Computed values

When an ultrathin sheet of gallium(II) selenide (space group P-6m2) (2 layers) is calculated with rev-vdW-DF2, the EA is 4.24 eV. Experiment gives GaSe (phase not stated) an electron affinity of 3.35 eV.
When the (0001) surface of alpha-quartz GeO2 (space group P3221) (5.7 Å film) is calculated with PBE+D3(BJ), the EA is 6.20 eV.
When As substituting for S in a sheet of Cu2WS4 (12.5% As) is calculated with r²SCAN (remark: doubtful), the EA is 5.37 eV.
When the (010) surface of SnGe₄Se₂Te₃ (space group Cm) (6.2 Å film) is calculated with GGA-PBEsol, the EA is 4.31 eV.
When the (10-10) surface of Pb₃SeTe₂ (space group P-3m1) (15.5 Å film) is calculated with LDA, the EA is 4.28 eV.
We ran GGA-PBEsol on a thin (110)-oriented layer of indium(III) phosphide (about 8 Å thick, with Sb for the outermost P) and found that its EA is 3.81 eV.
We ran PBE+rVV10L on the (001) surface of MgZr2O5 (space group Cmcm) (15.6 Å film) and found that its EA is 1.65 eV.
We ran GGA-PBE on an ultrathin sheet of SnBiSbTe₄ (space group R3m) (2 layers) (remark: doubtful) and found that its EA is 4.33 eV.
When the (010) surface of Ga₃PAs₂ (space group Imm2) (6.0 Å film) is calculated with HSE06@PBE, the EA is 4.53 eV.
We ran rSCAN on the (010) surface of Ge₅S₂Te₃ (space group Cm) (8.0 Å film) and found that its EA is 4.08 eV.
When a sheet of PbSeO3 (space group P21/m) (1 layer) is calculated with vdW-DF2, the EA is 2.94 eV.
When the (100) surface of TiWO₅ (space group Pmn2₁) (9.5 Å film) is calculated with HSEsol, the EA is 5.26 eV.
We ran r²SCAN on the (010) surface of SnGeO₄ (space group Cmmm) (13.1 Å film) and found that its EA is 6.37 eV.
We ran PBE+D3(BJ) on the (110) surface of chalcopyrite AgInSe2 (space group I-42d) (10.9 Å film) and found that its EA is 4.70 eV.
When an ultrathin sheet of r-boron nitride (1 layer) is calculated with vdW-DF2, the EA is 1.35 eV. In experiments on BN (cubic, F-43m), the electron affinity is -0.3 eV.
When the (010) surface of In2GaAs2Sb (space group Imm2) (6.4 Å film) is calculated with r²SCAN, the EA is 4.21 eV.
When an ultrathin sheet of Cd₂I₃Cl (space group R-3m) (1 layer) is calculated with optB86b-vdW, the EA is 4.23 eV.
We ran GGA-PBE on the (11-20) surface of ScGaN₂ (space group P3m1) (8.5 Å film) and found that its EA is 2.58 eV.
We ran LDA on the (001) surface of rock-salt magnesium selenide (13.6 Å film) and found that its EA is 3.73 eV.
We ran GGA-PBEsol on the (11-20) surface of CdHgAsI (space group R3m) (4.6 Å film) and found that its EA is 3.31 eV.
When a sheet of W2SSe3 (space group Pmn21) (2 layers) is calculated with r²SCAN+rVV10 (remark: doubtful), the EA is 4.17 eV.
We ran GGA-PBEsol on the (11-20) surface of YScInN₃ (space group P3m1) (6.6 Å film) and found that its EA is 2.93 eV.
We ran LDA on the (001) surface of hafnium zirconate (space group P2₁/c) (8.0 Å film) and found that its EA is 3.35 eV.
We ran rVV10 on an ultrathin sheet of SnGeSb₄Te₈ (space group Cm) (1 layer) (remark: doubtful) and found that its EA is 4.54 eV.